DFT results

Formula & Symmetry & Functional & Remark & Result \\
\hline
NiHfF$_7$ (nickel hafnium fluoride) & #13 & hybrid DFT (HSE06) & - & calculated minimum direct band gap 3.26 eV; calculated band gap with SOC 3.21 eV \\
Ho$_3$Pa$_3$Hf$_2$O$_{16}$ (holmium protactinium hafnium oxide) & #229 & hybrid DFT (HSE06) & 4f levels left out & calculated minimum direct band gap 4.68 eV \\